Calculated properties

MgZnO2 (Pmc21) with Mo on 12.5% of the Zn sites (2.6×10²¹ cm⁻³), ordered alloy, periodic array of neutral dopants, at the undoped r2SCAN lattice, site symmetry m, no spin-orbit coupling
functional: LAK on r²SCAN geometries
remark: not checked against measurements; the host is distorted throughout the cell; another form is close in energy, and other methods may prefer it; the valence band edge is ill-defined
calculated mean energy of the majority-spin Mo d level in the gap (above the valence band edge): 1.88 eV
calculated bottom of the majority-spin Mo d level in the gap (above the valence band edge): 1.51 eV
calculated top of the majority-spin Mo d level in the gap (above the valence band edge): 2.06 eV
filling of the majority-spin Mo d level in the gap: 100 %
share on Mo of the majority-spin Mo d level in the gap: 61 %

Zn2SnO4 (P4122) with Mo on 25% of the Sn sites (3.1×10²¹ cm⁻³), periodic array of neutral dopants, at the undoped r2SCAN lattice, no spin-orbit coupling
functional: LAK on r²SCAN geometries
remark: not checked against measurements
calculated mean energy of the majority-spin Mo d level in the gap (above the valence band edge): 1.66 eV
calculated bottom of the majority-spin Mo d level in the gap (above the valence band edge): 1.51 eV
calculated top of the majority-spin Mo d level in the gap (above the valence band edge): 1.79 eV
filling of the majority-spin Mo d level in the gap: 100 %
share on Mo of the majority-spin Mo d level in the gap: 72 %

Mo-doped Zn2SnO4 (P4122), 12.5% Mo_Zn, 3.1×10²¹ cm⁻³, neutral dopant in a periodic supercell, site coordinated by 6 O, undoped r2SCAN lattice parameters, without SOC
functional: TASK on r²SCAN geometries
remark: not checked against measurements; the valence band edge is ill-defined
calculated mean energy of the majority-spin Mo d level in the gap (above the valence band edge): 1.85 eV
calculated bottom of the majority-spin Mo d level in the gap (above the valence band edge): 1.48 eV
calculated top of the majority-spin Mo d level in the gap (above the valence band edge): 2.05 eV
filling of the majority-spin Mo d level in the gap: 100 %
share on Mo of the majority-spin Mo d level in the gap: 78 %